Crystal	Space group	Case	Theory	Remark	Result	experimental value
DyAu2In	Fm-3m	-	PBEsol	-	D(E) averaged from about 0.4 eV below to about 0.4 eV above E_F 1.724 states/eV per atom; spin polarisation near the Fermi level -76.92 %; largest single-site spin moment (m_max) 4.707 μB	-
Mg6RhBi2	P-62m	-	HSE06	doubtful	D(E) averaged from about 0.2 eV below to about 0.2 eV above E_F 0.204 states/eV per atom	-
HfZrS3Te	Pm	atomically thin sheet, 1 layer	HSE06+D3	-	calculated band gap 0.6 eV	-
CsKIn2Pb2	P4mm	-	r2SCAN	doubtful	D(E) averaged from about 0.4 eV below to about 0.4 eV above E_F 0.194 states/eV per atom	-
V2Sn2S3Se5	-	neutral missing S atom (site 1 of 3) in a sheet, 36-atom cell	r2SCAN	-	net spin magnetisation per cell 8 μB; largest single-site spin moment (m_max) 1.585 μB	-
Li2ZnGeO4	Pmn2_1	-	r2SCAN+rVV10	-	ΔE_f -2.1 eV/atom	-
Ni3Si	Pm-3m	Al substituting for Ni, 1 in 24	r2SCAN+rVV10	-	D(E) averaged from about 0.4 eV below to about 0.4 eV above E_F 0.477 states/eV per atom	-
KHBr2	P6_3/mmc	(11-20) surface, 10.2 Å film	r2SCAN	-	surface formation energy 0.1 J/m^2	-
MnRh3Ga2	P2/m	-	PBEsol+DMFT	-	largest screened d-shell local moment in the paramagnetic phase 3.966 μB; largest instantaneous d-shell moment m_inst 4.069 μB	-
Ti2W10Al3Cu	Fmm2	-	r2SCAN	-	mean separation ⟨d⟩ between copper and its 12 closest neighbors 2.760 Å	-
Rh2S3	Pbcn	-	HSE06	doubtful: it includes the strain energy of another functional's geometry	ΔE_f -0.7 eV/atom	formation enthalpy = -262.47 kJ/mol (298 K)
Ba3SrCu2As2O2	Pm	-	r2SCAN	-	bulk modulus B 54 GPa	-
MoO2Cl2	Cc	-	r2SCAN+rVV10	-	unit-cell edge length a 14.29 Å; cell length b 3.927 Å; unit-cell edge length c 7.702 Å; calculated density 3.170 g/cm^3; mean nearest-neighbour distance 1.949 Å; lattice angle β of the conventional cell 105.5 deg	MoO2Cl2 (phase not stated): density = 3.31 g/cm³ (290 K)
Hf4AuS8	I-4m2	-	PBEsol	-	D(E) averaged from about 0.4 eV below to about 0.4 eV above E_F 0.299 states/eV per atom	-
CdCoO2	P4/mmm	-	r2SCAN	-	mean atomic volume 12 A^3/atom	-
FrOsF6	R-3	(11-20) surface, 8.1 Å film	r2SCAN+D3(BJ)-ATM	-	magnetic moment 0.4 μB/atom	-